Computed values

We ran WC on U₃WN₈ (#221) (remark: doubtful: it includes the strain energy of another functional's geometry) and found that its energy of mixing from UN2 and WN2 in the Fm-3m structure is 65.54 meV/atom.